Calculated properties

| crystal | symmetry | theory | remark | modulus of rigidity (Hill average) [GPa] | E_Hill [GPa] | elastic tensor component C11 [GPa] | elastic tensor component C12 [GPa] | elastic tensor component C13 [GPa] | elastic tensor component C33 [GPa] |
|---|---|---|---|---|---|---|---|---|---|
| trigonal ordered InP0.5Sb0.5 | P3m1 | PBE | doubtful | 21.51 | 55.58 | 73.66 | 34.12 | 23.20 | 92.90 |